Formula & Symmetry & Theory & Remark & Formation energy [eV per atom] \\
\hline
CdPbSe2 & P-6m2, no. 187 & PET-OMat-S (machine-learned potential) & doubtful: it includes the strain energy of another functional's geometry & -0.36 \\
Mo3WSe4Te4 & P3m1, no. 156 & PET-OMat-S (machine-learned potential) & doubtful: it includes the strain energy of another functional's geometry & -0.38 \\